orthorhombic HfWO4(010) surface [Cmmm] (film 13.9 angstroms in thickness) was studied in WC, where its computed band gap equals 0.00 eV.
Within GGA-PBE, PtNiCuZn [Pmm2] is found to have a formation energy of -0.19 eV/atom.
orthorhombic AgCuAs2S2(100) surface [Pmn21] (film 5.8 angstroms in thickness) was studied in PBE+D3, where its electron affinity equals 4.00 eV.
Within r²SCAN, Ge_{B} (next to 3 As and 1 Sb) in rhombohedral B2SbAs [R3m] (1 of 16 replaced) is found to have a lattice constant a of 3.608 Å, a lattice constant c of 35.10 Å, a mean distance from the doped site to its 4 nearest neighbours of 2.442 Å and a change in volume per atom of 3.385 %.
trigonal SnSi5(11-20) surface [P3m1] (H-terminated 6.0 Å slab) was studied in GGA-PBE, where its surface energy relative to the bulk and H2 molecules equals 0.087 J/m².
Mg_{Sc} in zinc blende ScN [F-43m] (doped with 6.25% magnesium) was studied in GGA-PBEsol, where its lattice constant a equals 4.835 Å, its mean distance from the doped site to its 4 nearest neighbours equals 2.135 Å and its change in volume per atom equals -0.273 %.
A two-dimensional (2D) nanosheet of ZrTiSn2S8 was studied in GGA-PBE, where its electron affinity equals 6.31 eV.
orthorhombic LaSO(110) surface [Cmce] (film 10.7 angstroms in thickness) was studied in HSE06+D3(BJ), where its ionization energy equals 4.17 eV.
Within GGA-PBE, B2 CoFe(110) surface [Pm-3m] (film 6.0 angstroms in thickness) is found to have a work function of 4.83 eV.
tetragonal HfSiO4(100) surface [P-421m] (film 4.5 angstroms in thickness) was studied in WC (remark: doubtful: it includes the strain energy of another functional's geometry), where its surface energy equals 0.38 J/m2.
Within WC, the (001) surface of ε-FeSi [P213] (11.1 Å film) is found to have a net magnetic moment of 0.29 μB/atom.
Within GGA-PBE, a two-dimensional (2D) nanosheet of 2H-GaS (thickness of 3 layers) is found to have an electron affinity of 3.95 eV.
Ag_{Ir} (site 2 of 2) in tetragonal PaIr3 [P4/mmm] (biaxial ε∥ = +2.4% on (001), doping level 1/24) was studied in GGA-PBEsol, where its lattice constant a equals 4.134 Å, its lattice constant c equals 3.954 Å, its mean distance from the doped site to its 12 nearest neighbours equals 2.905 Å and its change in volume per atom equals -0.010 %.
Within GGA-PBEsol, Hf_{Ta} in cubic Ta3Pb [Pm-3n] (1 of 24 replaced) is found to have a lattice constant a of 5.320 Å, a mean distance from the doped site to its 14 nearest neighbours of 3.115 Å and a change in volume per atom of 0.631 %.
Within HSE06@PBE, rutile HfO2(001) surface (film 4.8 angstroms in thickness) is found to have an ionization energy of 5.89 eV.
tetragonal WSi2(110) surface [I4/mmm] (film 6.8 angstroms in thickness) was studied in LDA, where its density of states within about 0.2 eV of the Fermi level equals 0.690 states/eV per atom.